Computed values

tetragonal CeOCl in P4/nmm, No. 129 by r2SCAN+rVV10 -> largest atomic moment 0.93 μB, magnetisation 0.21 T, lead of parallel spins over the best other order 3 meV per magnetic atom
Ni4S3Br2 in R-3m by r2SCAN+rVV10 -> largest atomic moment 1.37 μB, magnetisation 0.00 T
orthorhombic MnGeO3 in Pnma, No. 62 by r2SCAN+U -> largest atomic moment 4.20 μB, magnetisation 0.00 T, lead of parallel spins over the best other order -17 meV per magnetic atom; vs expt.: MnGeO3 (orthorhombic, Pbca): ordered moment 4.27 μB (for Mn, 1.1 K, Mn II site)
Ra2LaOsO6 in Fm-3m by HSE06 -> largest atomic moment 1.43 μB, magnetisation 0.00 T, lead of parallel spins over the best other order -38 meV per magnetic atom
trigonal MnCo2 in P-3m1, No. 164 by r²SCAN -> largest atomic moment 3.40 μB, magnetisation 2.37 T, size of the spin polarisation at Fermi level 50 %, lead of parallel spins over the best other order 82 meV per magnetic atom
cubic YCoSn in F-43m, No. 216 by r²SCAN (remark: the magnetic order is undecided) -> largest atomic moment 1.78 μB, magnetisation 0.31 T, size of the spin polarisation at Fermi level 33 %, lead of parallel spins over the best other order 2 meV per magnetic atom
hexagonal Mn2Ge in P-62m, No. 189 by r²SCAN -> largest atomic moment 3.41 μB, magnetisation 1.73 T, size of the spin polarisation at Fermi level 61 %, lead of parallel spins over the best other order 58 meV per magnetic atom
cubic Ba2NiTaO6 in Fm-3m, No. 225 by r2SCAN+U -> largest atomic moment 1.41 μB, magnetisation 0.09 T, size of the spin polarisation at Fermi level 100 %, lead of parallel spins over the best other order 5 meV per magnetic atom
orthorhombic KMnCl3 in Imma, No. 74 by r2SCAN+rVV10 -> largest atomic moment 4.37 μB, magnetisation 0.00 T, lead of parallel spins over the best other order -69 meV per magnetic atom; vs expt.: KMnCl3 (orthorhombic, Pnma): ordered moment 3.78 μB (for Mn, 1.4 K)
rhombohedral HgPd2F6 in R3, No. 146 by HSE06 -> largest atomic moment 1.42 μB, magnetisation 0.00 T
GdZnAl in P63mc by r²SCAN -> largest atomic moment 7.17 μB, magnetisation 0.00 T, size of the spin polarisation at Fermi level 0.0 %, lead of parallel spins over the best other order -17 meV per magnetic atom
monoclinic MgFe2As2 in P2/c, No. 13 by r²SCAN -> largest atomic moment 3.05 μB, magnetisation 0.00 T, size of the spin polarisation at Fermi level 0.0 %, lead of parallel spins over the best other order -81.7 meV per magnetic atom
Cr2GeC MAX phase in P63/mmc by PBE -> largest atomic moment 0.74 μB, magnetisation 0.00 T, size of the spin polarisation at Fermi level 0.0 %, lead of parallel spins over the best other order -18 meV per magnetic atom
monoclinic YNiMn2O6 in Pc, No. 7 by r2SCAN+U -> largest atomic moment 3.35 μB, magnetisation 0.56 T, size of the spin polarisation at Fermi level 100 %, lead of parallel spins over the best other order -28 meV per magnetic atom
trigonal Cs2RhAsH6 in P-3m1, No. 164 by r²SCAN -> largest atomic moment 0.38 μB, magnetisation 0.00 T
monoclinic BiCr2Te4 in P2/m, No. 10 by r²SCAN -> largest atomic moment 3.71 μB, magnetisation 0.39 T, size of the spin polarisation at Fermi level 100 %, lead of parallel spins over the best other order 90 meV per magnetic atom
rhombohedral Fe3V5O12 in R3, No. 146 by r2SCAN+U -> largest atomic moment 3.90 μB, magnetisation 0.00 T, lead of parallel spins over the best other order -125 meV per magnetic atom
orthorhombic KMnH3 in Cmcm, No. 63 by r²SCAN -> largest atomic moment 3.31 μB, magnetisation 0.00 T, lead of parallel spins over the best other order -179 meV per magnetic atom
alpha-MnS in Fm-3m, No. 225 by r2SCANh -> largest atomic moment 4.40 μB, magnetisation 0.00 T, lead of parallel spins over the best other order -80 meV per magnetic atom; vs expt.: ordered moment 5 μB (α, for Mn, 4.2 K)
monoclinic Lu2CuRuO6 in P2_1/c, No. 14 by r²SCAN -> largest atomic moment 1.14 μB, magnetisation 0.00 T, lead of parallel spins over the best other order -14.1 meV per magnetic atom
hexagonal UPtAs in P6_3/mmc, No. 194 by BEEF-vdW (remark: the magnetic order is undecided) -> largest atomic moment 2.56 μB, magnetisation 0.51 T, size of the spin polarisation at Fermi level 75 %, lead of parallel spins over the best other order 2 meV per magnetic atom
monoclinic Bi2MnFeO6 in C2/m, No. 12 by r2SCAN+U -> largest atomic moment 3.86 μB, magnetisation 0.00 T, lead of parallel spins over the best other order -60 meV per magnetic atom
orthorhombic GdNb4Ge in Cmcm, No. 63 by r²SCAN -> largest atomic moment 7.27 μB, magnetisation 0.76 T, size of the spin polarisation at Fermi level 3 %, lead of parallel spins over the best other order 1 meV per magnetic atom
monoclinic K2La2MnTe5 in Cm, No. 8 by r²SCAN -> largest atomic moment 4.49 μB, magnetisation 0.00 T, lead of parallel spins over the best other order -44 meV per magnetic atom